DFT results

With r²SCAN, we obtain for Ag2MgTiS4 [I-4, tetragonal] an electron density of states mass of 1.9 m_e, an effective density of conduction states at 300 K of 6.3e+19 per cm³, a distance to the next conduction band of 0.07 eV, a hole mass of 1.3 m_e, a hole density of states mass of 3.1 m_e and an effective density of valence states at 300 K of 1.4e+20 per cm³.